Simulation summary

Calculations on monoclinic Ta2O5(100) on a trigonal Se(10-10) substrate with r²SCAN+rVV10 with HSE06 band edges yield a barrier height for holes going from Ta2O5 to Se of -2.53 eV and a barrier height for electrons going from Se to Ta2O5 of 0.58 eV.

Calculations on the K0.5Ag0.5Ta0.5Nb0.5O3/YScO3 heterojunction, strained to SrTiO3 (001) with a dielectric-dependent hybrid+SOC yield a barrier height for holes going from K0.5Ag0.5Ta0.5Nb0.5O3 to YScO3 of 0.501 eV, a theoretical bandgap of K0.5Ag0.5Ta0.5Nb0.5O3 of 2.999 eV and a theoretical bandgap of YScO3 of 6.835 eV.

With r²SCAN+rVV10, we obtain for the Sr-terminated orthorhombic perovskite-type SrHfO3(010)/Cu3Au(111) interface an interlayer distance at the interface of 2.43 angstrom.

Calculations on tetragonal Ti2N(210) deposited on cubic AlAs(110) with r²SCAN+rVV10 with HSE06 band edges (remark: this method failed a lab check: a barrier's change between two metals on one substrate) yield an n-SBH of 0.68 eV and a p-SBH of 1.30 eV.

Calculations on trigonal SnSe2(0001) on a cubic PbTe(100) substrate with r²SCAN+rVV10 with HSE06 band edges yield a barrier height for holes going from SnSe2 to PbTe of -1.13 eV.

With r²SCAN+rVV10, we obtain for the GeO2(100) (rutile type)/Pt3Sn(111) interface an interlayer distance at the interface of 2.81 angstrom.

Calculations on hexagonal Zr(0001) deposited on orthorhombic SrBi2Ta2O9(110) with r²SCAN+rVV10 with HSE06 band edges (remark: this method failed a lab check: a barrier's change between two metals on one substrate) yield an n-SBH of 0.19 eV and a p-SBH of 3.55 eV.

With r²SCAN+rVV10, we obtain for cubic Pt(111) on a rhombohedral ZnSnF6(01-12) substrate (remark: this method failed a lab check: work of separation) a separation work of 0.35 J/m^2.

Calculations on Al2O3 with an AuTi overlayer with r²SCAN with HSE06 band edges (remark: a learned potential made the glass; doubtful) yield a p-SBH of 4.319 eV.

Calculations on orthorhombic Ti9Se2(100) on a cubic BN(110) substrate with r²SCAN+rVV10 yield a shortest interfacial contact distance of 1.98 angstrom and an interfacial dipole shift of -1.40 eV.

Calculations on hexagonal Pt2B(0001) on a cubic GaP(111)B substrate with r²SCAN+rVV10 (remark: this method failed a lab check: work of separation) yield a separation work of 2.53 J/m^2.

Calculations on Sb_Si at the NiSi(101)/Si(111) interface (1.95×10¹⁴ per cm²) with HSE06 (remark: an idealized interface; the same calculation in r2SCAN failed its lab check) yield an energy of the substitutional solute deep inside the Si region, relative to the primary interface site of 1.04 eV, a substitutional impurity energy in the third atomic plane of silicon, referenced to the principal interface site of 0.75 eV, a total energy with the impurity replacing Si in the first atomic layer of NiSi minus that with it at the main interface site of 0.00 eV and an energy change on moving the impurity from the main interface site to the Si site in the bulk of NiSi of 1.10 eV.